r2SCAN with half a core hole run on a-InGaZnO4 cooled at a rate of 270 × 10¹² K/s, O atom (neighbours Ga at 1.80 Å (which has 4 O), Ga at 1.91 Å (5 O), In at 2.18 Å (5 O); 1.93 Å from the defect) at an O vacancy (charge +2; the missing O was bonded to 1 In, 2 Ga and 1 Zn; nearest metals Ga at 2.1 Å, In at 2.2 Å, Ga at 2.3 Å, Zn at 2.4 Å and Ga at 3.6 Å), broadening of 1 eV, energy axis shifted so the ZnO peak matches experiment (remark: such values missed their lab check; a learned potential made the glass) finished: O K-edge absorption onset at a cross section of 0.25 Mb = 532.40 eV, E_centroid (O K-edge XAS, 528–548 eV) = 538.67 eV, X-ray energy at which the O K-edge absorption has its only peak = 535.9 eV
LAK with a full core hole on r2SCAN geometries run on amorphous InGaO_x (In/Ga = 3/1), O atom (of those within 4 Å) whose 1s level changes most at an O vacancy (charge 0) (remark: such values missed their lab check; a learned potential made the glass; some sites may ionize in a larger cell; some sites aren't minima in HSE06; some sites include a lasting rearrangement of the glass) finished: onset energy E_onset of the O K absorption edge at 0.25 Mb (average of 28 site values, 1 eV broadening, calibrated against the measured ZnO peak) = 531.37 eV, O K-edge onset (σ = 0.25 Mb, 1 eV broadening, calibrated to expt. ZnO peak, min. of 28 sites) = 529.79 eV, O K-edge XANES onset energy (maximum across 28 sites, 0.25 Mb cross-section criterion, 1 eV broadening, energy scale aligned with the measured ZnO peak) = 532.19 eV, O K-edge NEXAFS onset scatter (1σ, N = 28 sites) = 0.50 eV, average O K-edge NEXAFS onset energy (10 sites each bonded to 2 In and 1 Ga, 0.25 Mb cross-section criterion, 1 eV broadening, aligned using the experimental ZnO peak) = 531.43 eV, average O K-edge NEXAFS onset energy (3 sites each bonded to 2 In and 2 Ga, 0.25 Mb cross-section criterion, 1 eV broadening, aligned using the experimental ZnO peak) = 531.61 eV